DFT results

1. MgZnHfSnO6 (space group R3): HSE03 calculated electronic band gap 4.64 eV
2. 2H-silicon carbide (11-20), 6.2 Å film, hydrogen-capped: HSE06@PBE calculated direct gap E_g,dir 4.435 eV [measured: bulk SiC (cubic, F-43m): smallest direct gap 6.0 eV (300 K)]
3. Mn-Co compound MnCo (space group P-6m2, No. 187), (11-20) facet, 7.3 Å film: DFT (PBEsol) (remark: doubtful) average nearest-neighbor distance ⟨d_NN⟩ 2.379 Å, slab thickness d between the centres of the outermost atoms 6.452 Å, minimum nearest-neighbour distance 2.357 Å
4. B4P3N (space group P-43m, No. 215): DFT (PBE) (remark: doubtful) average electronic part of the relative permittivity 9.013
5. bcc niobium (001), 9.9 Å film: EAM (force field) surface energy γ 2.35 J m⁻² [measured: Nb (Im-3m): mean surface energy 2.21 J/m² (at melting point, in vacuum, zero creep)]
6. palladium nickel germanide PdNiGe2 (space group Pmn2_1, No. 31), (100) facet, 7.0 Å film: r2SCAN meta-GGA average nearest-neighbor distance ⟨d_NN⟩ 2.366 Å, slab thickness d between the centres of the outermost atoms 5.227 Å, minimum nearest-neighbour distance 2.286 Å
7. Hf2TiCN2 (space group P-3m1, No. 164): DFT (PBE) (remark: without LO-TO splitting) highest optical phonon frequency at Γ 625 cm⁻¹
8. WMoB (space group P3m1), neutral B vacancy, 27-atom cell, from the pure elements: BLYP (remark: doubtful: it includes the strain energy of another functional's geometry) defect formation energy 1.37 eV
9. Ga2AlNP2 (100) (space group Imm2, No. 44), 5.5 Å film: PBE0@PBE calculated electronic band gap 1.79 eV
10. ordered W0.5Mo0.5S2, sheet, under +2% of biaxial strain in its plane: HSE06 hybrid DFT E_vac − E_CBM 4.33 eV
11. Mg2Zn3O5 (space group C2/m), (100) surface, 6.8 Å film: DFT (PBE) surface energy γ 0.80 J m⁻²
12. ordered Si0.5Ge0.5 (space group P2_1, No. 4), B incorporated on the Si sublattice (site 7 of 8), 1 in 16: GFN1-xTB (tight binding) calculated widest band gap in the vicinity of the Fermi level 0.266 eV, calculated energy gap between occupied and unoccupied states 0.000 eV [measured: Si0.5Ge0.5 (alloy, amorphous): optical gap 1.45 eV (film, hydrogenated a-Si,Ge:H, about 50 at.% Ge, glow discharge, Tauc plot)]
13. cobalt(II) selenide (space group P4/nmm, No. 129), sheet, 1 layer: PBE+D3(BJ) work function 4.25 eV
14. VTaNbC3 (space group P-1), neutral Nb-on-Ta antisite, 24-atom cell, from the pure elements: DFT (PBEsol) defect formation energy 0.10 eV
15. rock salt sodium chloride (110) (space group Fm-3m, No. 225), 7.9 Å film: HSE06@PBE E_vac − E_CBM 1.70 eV [measured: NaCl (Fm-3m): electron affinity 0.5 eV]
16. GaBP2 (space group P3m1, No. 156), Zn incorporated on the Ga sublattice, 1 in 9: PBEsol+D3(BJ) (remark: doubtful: it includes the strain energy of another functional's geometry) energy of substitution 0.01 eV
17. rubidium tungsten oxide RbWO3 (space group Pm-3m, No. 221): PET-OMAD-S (machine-learned potential) cell volume per atom 12.4 A^3/atom
18. MgZn2S2Se (space group P3m1, No. 156), neutral Mg self-interstitial, 24-atom cell, from the pure elements: MACE-MPA-0 (machine-learned potential) defect formation energy 1.48 eV
19. Ga5AlAs4Sb2 (space group P1, No. 1), Pb incorporated on the Ga sublattice (site 3 of 5), 1 in 10: DFT (PBEsol) calculated energy gap between occupied and unoccupied states 0.000 eV
20. orthorhombic strontium zirconate (001) (space group Pnma, No. 62), 5.8 Å film: DFT (PBE) calculated direct gap E_g,dir 3.646 eV
21. CsCl-type thallium iodide, neutral I self-interstitial, 32-atom cell, I-rich: r2SCAN meta-GGA defect formation energy 1.38 eV
22. orthorhombic zinc silicon nitride (100), 7.9 Å film: HSE06@PBE ionization energy 6.57 eV
23. hafnium titanium tantalum silicide HfTi2TaSi8 (space group Pm, No. 6), vanadium incorporated on the Ti sublattice (site 2 of 2), 1 in 4: optB88-vdW N(E) within ~0.4 eV of E_F 0.411 states/eV per atom
24. WMo3N4 (space group P-3m1), V substituting for W, 1 in 4: DFT (PBEsol) energy of substitution -1.98 eV